First-principles data

AlN, Li_Al, charge +1, spin 3/2, about C3v symmetry, nucleus: Al with 4 N at 1.87 to 1.90 Å, 1.9 Å from the atom with the most spin, mean of 6 alike
functional: r2SCAN on HSE06 geometries
remark: the isotropic part lacks core polarization
²⁷Al isotropic hyperfine coupling constant: -8.64 MHz
²⁷Al dipolar hyperfine coupling b (A∥ = a_iso + 2b): 0.33 MHz